Calculated properties

FeIr<sub>7</sub> [Fm-3m, no. 225]; r²SCAN; maximum on-site magnetic moment 3.39 Bohr magnetons; μ_0M_s 0.00 T; modulus of the electron spin polarization P(E<sub>F</sub>) 0.00 %; lowest energy among non-FM spin configurations, referenced to FM -100 meV per magnetic atom
Zr<sub>2</sub>AsSe [R3m, no. 160]; G₀W₀@r²SCAN; G0W0 electron lifetime at 2 eV 4.0 fs; G0W0 electron inelastic mean free path at 2 eV 1.3 nm; G0W0 electron inelastic mean free path at 5 eV 0.6 nm; hot-hole lifetime at 2 eV (G0W0) 3.9 fs; hole λ<sub>inel</sub> (2 eV, G₀W₀) 1.9 nm